DFT results

| crystal | symmetry | system | theory | calculated band gap [eV] |
|---|---|---|---|---|
| AsLiSr | #129 | - | PBEsol+SOC | 0.7 |
| BiCdFSr | #129 | -2% strain applied along the [110] axis | HSE | 0.9 |
| NiO3Pt | #148 | - | PBEsol+DMFT | 2.3 |
| Br3I2NaTl4 | #12 | - | r²SCAN | 2.8 |